DFT results

| Compound | Symmetry | Case | Method | Work function [eV] |
|---|---|---|---|---|
| IrAl2 | P-62m | (10-10) surface, 18.4 Å film | TM | 4.72 |